Calculated properties

With r²SCAN+rVV10, we obtain for tetragonal Sr2BiH in P4/nmm a mn* parallel to the (001) plane of 0.57 m0 and an electron effective mass along c of 0.41 m0.

Calculations on Na3Tl3CrO8 in R-3m with DFT (r2SCAN) yield a mn* parallel to the (001) plane of 0.55 m0 and an electron effective mass along c of 3.3 m0.

With r²SCAN+U, we obtain for orthorhombic V5O6(BO3) in Cmc2_1 an electron effective mass along c of 16 m0 and an electron m* (∥ a) of 28 m0.

With r²SCAN+U, we obtain for monoclinic CoTiV4O12 in C2 an effective electron mass at 16° to the [10−1] direction of 2.8 m0, a me* along b of 3.7 m0 and an effective electron mass at 20° to the [101] direction of 4.0 m0.

With DFT (r2SCAN), we obtain for orthorhombic ordered Mg0.75Cd0.25O in Pmn2_1 an electron m* (∥ a) of 0.34 m0, an electron effective mass along c of 0.34 m0 and a me* along b of 0.36 m0.

With DFT (r2SCAN), we obtain for triclinic Cs2NaIF6 in P-1 an effective electron mass at 11° to the [01−1] direction of 2.9 m0, an effective electron mass at 20° to the [1−10] direction of 3.1 m0 and an effective electron mass at 8° to the [111] direction of 9.7 m0.

With r²SCAN+rVV10, we obtain for orthorhombic K3Al2Bi3 in Cmcm an electron effective mass along c of 0.28 m0, an electron m* (∥ a) of 0.46 m0 and a me* along b of 2.1 m0.

With r²SCAN+rVV10, we obtain for monoclinic PtTiS4 in C2/m an electron mass 11° off the c-axis of 0.27 m0, a me* along b of 0.61 m0 and a mn* at 11° to the bc-plane normal of 2.0 m0.